Calculated properties

formula; space group; case; functional; remark; result; experiment
Cu3Al3SiSe8; P-4; -; HSE06; -; "density 4.557 g/cm³; mean distance to the nearest neighbour 2.372 Å; lattice constant a 5.648 Å; lattice constant c 10.64 Å; mean distance from the Al site to its 4 nearest neighbours 2.403 Å"; -
BeZn3Te4; P-43m; -1.5% biaxial strain in the (001) plane; PBEsol; -; "energy relative to the unstrained cell 3.162 meV/atom; mean in-plane stress, positive in tension -1.196 GPa"; -
HfSn2S2Se4; P3m1; -; LDA; doubtful: the gap is so narrow that the bands may be inverted; hole mass (harmonic mean over directions) 0.236 m_e; -
Ca2CrO4; I4/mmm; -; PBEsol; -; lowest optical phonon at the zone centre (negative if imaginary) 144.2 cm⁻¹; -
Sc2GaAlN4; C2/m; -; AM05; doubtful: it includes the strain energy of another functional's geometry; formation energy -1.47 eV per atom; -
ScGeSe3; Cmc2_1; +0.5% biaxial strain in the (010) plane; r2SCAN; -; density of states within about 0.2 eV of the Fermi level 0.236 states/eV per atom; -
Ag2RbPS4; I-42m; on the lattice of Na2RbPS4; DD-RSH-CAM; -; calculated band gap 2.62 eV; -
BaNiCu2; R3m; -; PET-OMat-S (machine-learned potential); -; lowest optical phonon at the zone centre (negative if imaginary) 47.41 cm⁻¹; -
Nb8Ni3Ru; C2/m; -3% biaxial strain in the (001) plane; N12; -; "density of states within about 0.4 eV of the Fermi level 1.002 states/eV per atom; energy relative to the unstrained cell 24.59 meV/atom; mean in-plane stress, positive in tension -7.665 GPa"; -
Ca2RuZnO6; I4/m; on the lattice of Sr2RuZnO6; MACE-MPA-0 (machine-learned potential); without LO-TO splitting; highest zone-center phonon 648 cm⁻¹; -
BaAuSiGe2; I4mm; -; r2SCAN+SOC; -; volume 21.8 Å³ per atom; -
magnesium titanate; C2/m; -; PBEsol; -; formation energy -3.00 eV per atom; MgTiO3 (geikielite, rhombohedral, R-3): formation enthalpy = -1573 kJ/mol (298 K)
MgMnP; P4/nmm; -; WC; -; "density of states within about 0.2 eV of the Fermi level 0.382 states/eV per atom; spin polarisation near the Fermi level 23.20 %; largest spin moment on one atom 2.021 μB"; -
TaV2Ga; P4/mmm; -; LDA; -; "density of states within about 0.2 eV of the Fermi level 0.769 states/eV per atom; mean Fermi velocity 2.583 10⁵ m/s"; -
Ba4SbBiO; I4mm; -; PET-OMAD-S (machine-learned potential); -; "elastic constant C44 14.03 GPa; Poisson's ratio (Hill average) 0.268; longitudinal speed of sound in a polycrystal 3.004 km/s; transverse speed of sound in a polycrystal 1.690 km/s; elastic Debye temperature 169.2 K"; -
Zn2Si2As3P; C2; -; r2SCAN; -; "highest zone-centre vibration of the computed cell 455.5 cm⁻¹; energy of mixing from ZnSiP2 and ZnSiAs2 in the I-42d structure 3.665 meV/atom"; -
TiCr2; Fd-3m; +3% biaxial strain in the (001) plane; HSEsol; -; "density of states within about 0.2 eV of the Fermi level 0.354 states/eV per atom; energy relative to the unstrained cell 18.45 meV/atom; mean in-plane stress, positive in tension 7.485 GPa"; -
CSi3; C2/m; -; r2SCAN; -; density of states within about 0.2 eV of the Fermi level 0.105 states/eV per atom; -
Al5P3NSb; R3m; -; PBEsol; -; volume 19.7 Å³ per atom; -
InGaAlN3; P63mc; -; SCAN+rVV10; -; calculated band gap 1.24 eV; -
Nb4Co; I4/m; on the lattice of Nb4Rh; PBEsol; -; lowest optical phonon at the zone centre (negative if imaginary) 118.1 cm⁻¹; -
IrRh5Ni3; P31m; -; PBEsol; -; elastic Debye temperature 482.6 K; -
wolframite-type gallium tantalate; -; -1.2% biaxial strain in the (001) plane; B3LYP; -; lowest optical phonon at the zone centre (negative if imaginary) 116.4 cm⁻¹; -
MgVI3Br; C2/m; -; HSE06+D3(BJ); -; magnetic moment 0.50 μB per atom; -